First-principles data

When InMg2Sb2 (P-3m1) is calculated with r2SCAN+rVV10, the free-carrier plasma frequency is 3.66 eV, the square root of the mean-square Fermi velocity is 6.62 ×10⁵ m/s, the λ × ρ0 is 26.7 ×10⁻¹⁶ Ω m², the min. plasma freq. is 3.35 eV, the maximum plasma frequency is 3.81 eV and the product of resistivity and electron mean free path along the most favourable axis is 25.5 ×10⁻¹⁶ Ω m².

We ran r2SCAN meta-GGA on Zn3Au2La (P6/mmm) and found that its spectral width of the hyperbolic regime is 0.00 eV and its mean ε2 over 800–2500 nm (interband only, no Drude term) is 39.